Calculated properties

| compound | system | method | remark | E_bind (> 0 if bound) relative to interstitial F 7.0 Å into amorphous InGaZnO4, EF at VBM (a-InGaZnO4) [eV] | binding energy relative to interstitial F 7.0 Å into amorphous InGaZnO4, bound positive, midgap Fermi level of amorphous InGaZnO4 [eV] | binding energy (positive if bound) relative to interstitial F 7.0 Å into the amorphous InGaZnO4, Fermi level at the CBM of amorphous InGaZnO4 [eV] |
|---|---|---|---|---|---|---|
| C_O with an additional F near the a-SiO2/a-InGaZnO4 interface, model 2 | a-InGaZnO4 side of interface 1, d = 1.9 Å | DFT (r2SCAN) | one site in one model; includes a wider rearrangement of the stack; an unsure charge correction; its depth differs with its charge; not checked against measurements | 0.98 | 0.98 | 0.98 |